First-principles data

crystal	symmetry	system	theory	result	measured
Mg3Sn2Te5	C2/m	-	r²SCAN+SOC	electron effective mass 0.25 m_e	-
2H-GeSi	-	+3.6% [11-20]/[0001] shear strain	HSE06	calculated electronic band gap 0.85 eV	Si0.5Ge0.5 (alloy, amorphous): optical gap 1.45 eV (film, hydrogenated a-Si,Ge:H, about 50 at.% Ge, glow discharge, Tauc plot)
PdSi2V	P4/mmm	-	r²SCAN	V/N 13.2 Å3/atom	-
CdSnS2	C2/m	+2.4% biaxial strain in the (001) plane	CHGNet 0.3.0 (machine-learned potential)	lowest optical-branch frequency at the BZ center (negative for an imaginary mode) -111.1 cm-1	-